First-principles data

compound & symmetry & system & theory & result \\
\hline
AlB2-type TiB₂ & - & at 2.5 GPa & MS2 & density of states within about 0.2 eV of the Fermi energy 0.127 states/eV per atom \\
Cu₂La & P6/mmm, hexagonal & at 2.5 GPa & DFT-r2SCAN & density of states within about 0.2 eV of the Fermi energy 0.574 states/eV per atom; average Fermi velocity 5.779 10⁵ m/s; orientationally averaged unscreened plasma frequency 5.386 eV; Drude plasma frequency for light polarized in the basal plane 5.785 eV; free-carrier plasma energy in the c direction 4.484 eV; directionally averaged resistivity–mean free path product 10.99 10⁻¹⁶ Ω m² \\
Hf2Si & I4/mcm & - & WC & density of states within about 0.2 eV of the Fermi energy 0.409 states/eV per atom \\
L12 In₃Y & - & at 4 GPa & PW91 & density of states within about 0.2 eV of the Fermi energy 0.440 states/eV per atom \\